CaHe2SnF6 (Fm-3m) / PET-MAD-S 1.6 (machine-learned potential) / Voigt–Reuss–Hill shear modulus: 21.64 GPa / E_Hill: 57.38 GPa / single-crystal elastic constant C11: 142.8 GPa / single-crystal elastic constant C12: 10.99 GPa / single-crystal elastic constant C44: 7.89 GPa / Voigt-Reuss-Hill Poisson ratio ν_VRH: 0.326